{"compound": "ZnCuAl₄O₈", "space_group": "#216", "method": "DFT (r2SCAN)", "volume per atom [Å³/atom]": 9.4}
{"compound": "AuCu₂Ag", "space_group": "#123", "method": "DFT (r2SCAN)", "volume per atom [Å³/atom]": 14.5}
{"compound": "Sc₃Ru₄Sb", "space_group": "#166", "method": "BEEF-vdW", "volume per atom [Å³/atom]": 16.6}
{"compound": "Y₃In₄Al₂", "space_group": "#12", "method": "DFT (PBEsol)", "volume per atom [Å³/atom]": 22.8}
{"compound": "Fe5Co4Ni", "space_group": "P4/mmm", "method": "EAM (force field)", "volume per atom [Å³/atom]": 11.4}
{"compound": "MnNbS4", "space_group": "P2/m", "method": "DFT (LDA)", "remark": "doubtful: it relaxed to a cell whose proportions differ from the given one's by over 8%", "volume per atom [Å³/atom]": 17.0}
{"compound": "EuPt₅", "space_group": "#191", "method": "DFT (PBEsol)", "volume per atom [Å³/atom]": 18.0}
{"compound": "K₂Ca₂SbBi", "space_group": "#99", "method": "SCAN+rVV10", "volume per atom [Å³/atom]": 39.2}